r²SCAN gives Sc2VGaC (space group P4/mmm, No. 123) a formation energy of -0.65 eV/atom.